Calculated properties

orthorhombic yttrium orthoaluminate, hydrogen atom occupying an oxygen lattice site (H_O) (5-fold site), x_H = 8.33% | DFT-PBEsol | net spin moment of the cell: 1 μB | largest spin moment on one atom: 0.110 μB
BaIn₂Te₄ (P4/nbm, No. 125), neutral vacant tellurium site (Va_Te), 28-site supercell | DFT-HSE06 | calculated widest gap near the Fermi level: 1.400 eV | calculated gap between filled and empty levels: 1.400 eV
YScTe (P4/nmm, No. 129) | DFT-PBEsol | density of states within about 0.4 eV of the Fermi level: 0.830 states/eV per atom
scheelite-type lithium scandium tetrafluoride | r2SCAN+rVV10 | volume: 10.2 Å³ per atom
HfTiSe₄ (Imma, No. 74), (110) surface plane, 12.9-Å-thick slab | vdW-DF-cx (remark: doubtful: it includes the strain energy of another functional's geometry) | surface energy: 0.63 J/m²
SrHN (Cmcm), (100) surface, 12.9 Å film | DFT-r2SCAN | electron affinity: 1.09 eV
iron trigallide (FeGa₃) (P4₂/mnm, No. 136), platinum atom occupying an iron lattice site (Pt_Fe), 1/8 substitution | PBEsol+DMFT | largest lasting moment of a d shell in the paramagnet: 0.412 μB | largest instantaneous moment of a d shell: 1.665 μB
sodium copper trifluoride (NaCuF₃) (Pnma, No. 62), (100) surface plane, 5.6-Å-thick slab | r2SCAN+D3(BJ) | ionization energy: 6.80 eV
Ga₂SbS₄ (I4/m, No. 87), (100) surface plane, 7.2-Å-thick slab | rMS-RPBEl | density of states within about 0.2 eV of the Fermi level: 0.701 states/eV per atom
HfTiCr6C4N4 (P-1) | DFT-r2SCAN | mean distance from Ti to its 6 nearest neighbours: 2.123 Å
YAu₂Al₃ (P6/mmm, No. 191), neutral interstitial gold (Auᵢ), 54-site supercell | DFT-r2SCAN (remark: doubtful) | density of states within about 0.4 eV of the Fermi level: 0.254 states/eV per atom
MgCu₂P₂O₈ (C2, No. 5), neutral vacant copper site (Va_Cu) (site 1 of 2), pure-element reservoirs, 52-atom supercell | r2SCAN+D3(BJ) (remark: doubtful: it includes the strain energy of another functional's geometry) | formation energy: 2.79 eV